Simulation summary

With r2SCAN + T-matrix and Boltzmann transport, we obtain for Au on C's site in 3C-SiC (F-43m) (charge +1, no free-carrier scattering, 1e20 defects/cm³) (remark: this method missed its lab check on dopants that give free carriers; the defect's scattering is probably a little low; rough, as its electronic state depends on the k-points) a κ_ph at T = 200 K of 167 W/(m K), a κ_ph at T = 400 K of 125 W/(m K) and a κ_ph at T = 600 K of 98.2 W/(m K).
With r²SCAN, we obtain for an O atom (bonded to 3 Ga; 2.57 Å from the defect) at an O vacancy holding two H (charge +2; as one H on metal and a hydroxyl; the missing O was bonded to 1 In, 1 Ga and 1 Zn; nearest metals Ga at 2.1 Å, Zn at 2.2 Å, In at 2.7 Å, Ga at 2.8 Å and Zn at 3.1 Å) in In-Ga-Zn oxide (amorphous, 1:4:1 metal atomic ratio) (remark: not checked against measurements; a learned potential made the glass; without the cell's charged background, about 0.2 eV higher per unit of positive charge; with the core hole its sign may differ) an O 1s binding energy shift without final-state effects, relative to the O average in the defect-free film of 0.23 eV and an O 1s binding energy shift in the initial-state approximation, relative to the same atom without the defect of 0.27 eV.
Calculations on cleavage through a sheet of interstitial H in the (111) plane of CoSi2 (Fm-3m) (fluorite-type structure, 2.05 H per nm² or 1 per 4 primitive cells of the plane, neutral cell, cut between atomic planes 1.53 Å apart, with Si outermost on both sides) with r²SCAN (remark: the guest affects this cut only indirectly) yield a decohesion energy without relaxation at a separation of 0.25 Å beyond the equilibrium interplanar spacing of 0.413 J m-2, a decohesion energy without relaxation at a separation of 0.45 Å beyond the equilibrium interplanar spacing of 1.005 J m-2, a decohesion energy without relaxation at a separation of 0.65 Å beyond the equilibrium interplanar spacing of 1.590 J m-2, a decohesion energy without relaxation at a separation of 0.9 Å beyond the equilibrium interplanar spacing of 2.207 J m-2, a decohesion energy without relaxation at a separation of 1.4 Å beyond the equilibrium interplanar spacing of 2.956 J m-2 and a decohesion energy without relaxation at a separation of 2.2 Å beyond the equilibrium interplanar spacing of 3.273 J m-2.
Calculations on As_Ta defect at a depth of 3.7 Å in N-terminated ε-TaN(10-11) with BEEF-vdW on rescaled rev-vdW-DF2 geometries (remark: the same calculation in rev-vdW-DF2 missed its lab check on pure metals; metastable, as a structure with a displaced host atom lies lower) yield a reaction energy of As-for-Ta substitution by AsH3 gas, with 3/2 H2(g) and solid Ta as by-products of 4.88 eV.
Calculations on the reaction Si-CH3 + CH3OH → Si-OCH3 + CH4 of one molecule with one Si-CH3 bond in OSG (SiCOH) with one methyl group per Si atom (modeled as Si22C22O33H66) (unreacted molecule beside one 1.84 Å bond chosen for a low-energy saddle point, where the attacked Si has 3 O and 1 C neighbours and the leaving C has 3 H and 1 Si, its other bonds lying at 111°, 111° and 112° to this one) with r2SCAN+rVV10 (remark: the glass is a bond-switching model) yield an attacked-Si Bader charge of 3.14 e, a net Bader charge on the departing C of -0.76 e, a QTAIM charge of the molecule's O atom of -1.19 e and a net atomic charge of the transferred H from Bader analysis of 0.62 e.
With rev-vdW-DF2 on r2SCAN+rVV10 geometries, we obtain for one Ar atom in non-crystalline Ga2O3 (one amorphous cell, at the diffusion path's bottleneck, nearest atom 2.05 Å from its center in the gas-free matrix, minimum penetrant–matrix distance Ar–Ga 2.48 Å) (remark: not checked against measurements; a learned potential made the glass; bonds of the glass change; one of the path's saddles is unconfirmed, so the barrier may be too low; a lower path may be missing) a permeation energy barrier ΔE_perm (top of the easiest pathway through the glass, with the free gas as zero) of 4.11 eV and an E_a for diffusion (highest transition state on the easiest route through the glass vs. the most stable site) of 3.17 eV.
Calculations on the band of the rock of CH3 bonded to C (the 2nd highest in wavenumber of 4 such; one mode per cell) at the reacting site before the step O-AlMe(OiPr)* + H2O → O-Al(OH)(OiPr)* + CH4 (earlier: AlMe2(OiPr) monomer binds at O-H and loses Me as CH4) on a-InGaZnO4 with 6.9 surface OH sites per nm² (1.2 nm² surface cell) with PBEsol (remark: such values missed their lab check in r2SCAN+rVV10; one small patch, and a learned potential made the glass) yield a vibrational frequency in the harmonic approximation of 1094 cm⁻¹.
With HSE06 on r2SCAN+rVV10 geometries, we obtain for polar orthorhombic (Pca21) Hf0.5Zr0.5O2 with Li on 6.25% of the cation sites and compensating vacancies on 4.69% of the O sites (σ = 0, Hf15Zr15Li2O61 SQS (one configuration), homogeneous P reversal through P4_2/nmc) (remark: the polar phase is strongly distorted) a calculated E_g (at the transition state) of 5.59 eV.
Calculations on gaseous Cr(CO)6 (name: hexacarbonylchromium) with binary-encounter-Bethe (BEB) theory on G0W0 levels//ωB97X-D3(BJ) (remark: not checked against measurements) yield an electron collisional ionisation rate coefficient in a Maxwellian plasma with kT_e = 2 eV of 5.5e-16 m³/s, an electron collisional ionisation rate coefficient in a Maxwellian plasma with kT_e = 3 eV of 3.6e-15 m³/s, an electron collisional ionisation rate coefficient in a Maxwellian plasma with kT_e = 5 eV of 2.2e-14 m³/s and an electron collisional ionisation rate coefficient in a Maxwellian plasma with kT_e = 10 eV of 1.2e-13 m³/s.
With r²SCAN, we obtain for AlSb (F-43m) with Te on 6.25% of the Sb sites (1.1×10²¹ cm⁻³) (periodic array of neutral dopants, at the undoped r2SCAN+rVV10 lattice, no spin-orbit coupling) (remark: not checked against measurements) a cell volume times rms matrix element of the dopant potential between conduction states separated by 1.02 Å⁻¹ and lying 0.02 eV from the band edge of 49 eV Å³.
Calculations on Si on Hf's site next to Si on Hf's site in monoclinic HfO2 (P21/c) (charge -1, spin 1/2, about C1 symmetry, nucleus: O with 1 Si at 1.70 Å and 2 Hf at 2.11 to 2.15 Å, 1.7 Å from the atom with the most spin) with r2SCAN on HSE06 geometries (remark: this charge is never the stable one; in a test radical the isotropic part was over 25% off the all-electron value) yield a ¹⁷O isotropic hyperfine coupling constant of -31.5 MHz and a uniaxial hyperfine constant b of the oxygen-17 nucleus (A∥ = a + 2b) of -8.07 MHz.
With PBEsol, we obtain for diffusion of the pair of substitutional S and a vacancy on Si sites in bulk fluorite NiSi2 (remark: not checked against measurements) a migration energy of 1.40 eV.
With HSE06 on r2SCAN+rVV10 geometries, we obtain for a vacuum-separated ZrO2 (010) slab containing 6 cation planes and constructed from the non-centrosymmetric orthorhombic structure (space group Pca2_1) (polar axis along c, 4 H2O adsorbed on each surface per 27 Å² cell) (remark: not checked against measurements) an excess energy over the bulk monoclinic (P21/c) polymorph and free H2O molecules at 0 K of -121.6 meV per cation.
Calculations on a Ga atom (bonded to 4 O; 3.69 Å from the defect) at an O vacancy (charge 0; the missing O was bonded to 4 Zn; nearest metals Zn at 1.5 Å, Zn at 1.8 Å, Zn at 1.9 Å, Zn at 2.5 Å and Zn at 3.3 Å) in amorphous Ga-Zn oxide (Ga:Zn = 1:5) with LAK on r2SCAN geometries (remark: such values missed their lab check; a learned potential made the glass) yield a quadrupole interaction constant C_Q of the ⁷¹Ga nucleus of 12.5 MHz.
Calculations on a Si dangling bond (backed by two Si and one Ge, a centre of the Pb family) near the interface of SiO2 on biaxially strained Si0.5Ge0.5(001) (in-plane lattice constant of Si) (0.9 Å into the Si0.5Ge0.5 from interface 1, total charge 0, reaction: Si-H + HF → Si-F + H2) with HSE06 (remark: one path at one site in one model; not checked against measurements) yield a forward energy barrier of 1.60 eV.
With ωB97M-V//ωB97X-D3(BJ), we obtain for gaseous YCl3(NCMe) (name: (acetonitrile)trichloroyttrium) a N(2p) character of the attached electron's orbital in the anion's rearranged structure of 39 %, a C(2p) character of the attached electron's orbital in the anion's rearranged structure of 28 %, a C(2s) character of the attached electron's orbital in the anion's rearranged structure of 8 %, an Y(4d) character of the attached electron's orbital in the anion's rearranged structure of 8 %, a portion of the attached electron's MO in the rearranged anion not spanned by the occupied free-atom shells of 9 % and a root-mean-square radius of the orbital occupied by the excess electron in the rearranged anion of 1.8 Å.
With PBEsol on HSE06 geometries, we obtain for Mn_Hf in HfO4Zr (Pc) (polar orthorhombic phase, Hf and Zr in alternate (001) planes, charge +1, spin 2, about C1 symmetry, nucleus: Mn with 6 O at 1.87 to 1.99 Å, part of the defect and with the most spin) (remark: transition-metal guests' couplings missed their lab check; a state with opposed spins is lower; the ground state is unsure; the orbital term is left out, and may be large) an isotropic hyperfine constant a of ⁵⁵Mn of -91.5 MHz and a ⁵⁵Mn dipolar HFC constant (A∥ − A_iso)/2 of -5.60 MHz.
With r²SCAN, we obtain for a Ga atom (bonded to 5 O; 3.74 Å from the defect) at an O vacancy (charge +2; the missing O was bonded to 1 In and 2 Ga; nearest metals Ga at 1.7 Å, Ga at 2.3 Å, In at 2.5 Å, Ga at 3.0 Å and Ga at 3.2 Å) in amorphous indium gallium oxide with an atomic In:Ga ratio of 1:5 (remark: such values missed their lab check; a learned potential made the glass) a quadrupole interaction constant C_Q of the ⁷¹Ga nucleus of 15.7 MHz and a quadrupolar asymmetry of 0.55.
With r2SCAN molecular dynamics, we obtain for the recoil ejection of MoF from the surface of initially bare Mo(100), then modified (added F: 7.6 per nm²) (kick along the outward normal to the group MoF as a whole with ligands that it shared with its neighbours, which has 9 Mo-Mo, 1 Mo-F and 1 F-Mo bonds to the surface and whose Mo lies 1.52 Å below the highest atom, 0.79 nm² cell at 0 K, one trajectory after a recoil of 8.575 eV) a potential energy gained by the system at time 165.95 fs of 6.54 eV, a potential energy gained by the system at time 201.91 fs of 7.09 eV and a potential energy gained by the system at time 244.41 fs of 6.85 eV.
Calculations on a shorted capacitor of wurtzite Zn0.67Mg0.33O (0001) between C-ended TaC(111) electrodes (8 cation planes thick, ordered alloy with zigzag chains of the rarer cation, rock-salt TaC strained to fit the film, abrupt single-domain model) with RPBE on r2SCAN+rVV10 geometries (remark: not checked against measurements; a band edge is near the Fermi level in r2SCAN+rVV10, so carriers may spill into the film) yield a through-thickness electric field in the film (positive along P, negative against it) of 9.9 MV/cm.
With LAK on r2SCAN geometries, we obtain for an O atom (bonded to 1 In, 2 Ga and 1 Zn; 2.73 Å from the defect) at an O vacancy holding one H (charge +1; as H on metal; the missing O was bonded to 2 In, 1 Ga and 1 Zn; nearest metals Ga at 1.7 Å, In at 2.2 Å, In at 2.3 Å, Zn at 2.7 Å and Ga at 3.2 Å) in amorphous In-Ga-Zn oxide (In:Ga:Zn = 3:1:1) (remark: such values missed their lab check; a learned potential made the glass; includes a lasting rearrangement of the glass) a ¹⁷O quadrupole coupling constant (C_Q) of -3.82 MHz.
With ωB97M-V//ωB97X-D3(BJ), we obtain for the initial complex formed between Pt(CH3)2(CO)2 and SiCl2 in the gas phase en route to the insertion product Pt(SiCl2CH3)(CH3)(CO)2 (total electron spin 0) (remark: not checked against measurements) an enthalpy relative to the separated reactants at 298 K of -43.0 kJ/mol.
With RPBE-D3(0) on r2SCAN+rVV10 geometries, we obtain for one O atom on free-standing monolayer h-BN with a four-atom hole (one N and its three neighbours) whose 6 rim atoms are replaced by O (remark: r2SCAN+rVV10 missed the one such barrier measured; the top is that of leaving the landing site, not of the opening itself; assumes that the spin changes freely; changing places with one of the sheet's atoms may be far easier; partly strain, at r2SCAN+rVV10's lattice constant) an activation barrier for migration from the landing site through the 2D layer of 1.95 eV.
Calculations on H_i in cubic AsB (total spin moment of 1 μB in the 0 charge state and 0 μB in the -1 charge state, with a metastable structure in the -1 charge state) with HSE06 (remark: such values missed their lab check) yield a FWHM at 0 K of the luminescence from electron capture by a centre of charge 0 of 0.12 eV and a luminescence band width at 0 K for capture of a hole by the defect with charge -1 of 0.16 eV.